DFT results

HSE06 gives InBi (P4/nmm) (+2.25% shear strain between [100] and [001]) (remark: without LO-TO splitting) an ω_max(Γ) of 129 cm⁻¹.